In-doped layered hexagonal GaN (8.33% of cation sites, layers held flat), in-plane lattice fixed to that of wurtzite (0001) at -2% biaxial strain, one Ga44In4N48 special quasirandom structure by DFT (LDA) (remark: not checked against measurements) → lattice constant a 3.118 Å, lattice constant c 5.547 Å
polar orthorhombic (Pca21) HfO2 with Mg on 6.25% of the cation sites and W on 6.25% of the cation sites, zero stress, one Hf28Mg2W2O64 special quasirandom structure (SQS) by DFT-r2SCAN (remark: not checked against measurements) → lattice constant a 5.243 Å, lattice constant b 5.009 Å, lattice constant c 5.048 Å
planar-constrained hexagonal h-GaN with 16.7% of the cations replaced by Li and 16.7% by Nb, zero stress, one Ga32Li8Nb8N48 special quasirandom structure (SQS) by DFT-r2SCAN (remark: not checked against measurements) → lattice constant a 3.379 Å, lattice constant c 4.623 Å
polar orthorhombic (Pca21) HfO2 with La on 6.25% of the cation sites and H on 3.12% of the anion sites, stress-free, one quasi-random Hf30La2O62H2 cell by DFT-r2SCAN (remark: not checked against measurements) → lattice constant a 5.274 Å, lattice constant b 5.061 Å, lattice constant c 5.097 Å